the elementary step CCHCHCHC* → CHCHCHC* + C* on the Al/Cu-terminated (101) surface of θ-CuAl<sub>2</sub> was studied in rev-vdW-DF2 (remark: the surface itself rearranges), where its C–C separation in the transition state of the bond undergoing scission equals 2.24 Å, its absolute value of the transition-state imaginary frequency, frozen slab equals 246 cm⁻¹, its net QTAIM charge on the adsorbate in the transition state equals -4.34 e and its zero-point vibrational energy correction to the forward reaction barrier equals -0.07 eV.